Simulation summary

RuCl4 adsorbed on Al-terminated RuAl(100) precovered with 16.7 H per nm² (1.07 nm² cell) was studied in rev-vdW-DF2 (remark: the layer rearranges into a higher form than its reference, and a lower one may exist; it may split as it lands), where its shortest bond from adsorbate Ru to surface Al equals 2.33 Å, its shortest bond from adsorbate Cl to surface Al equals 2.29 Å and its Ru-Cl bond length within the adsorbate equals 2.42 Å.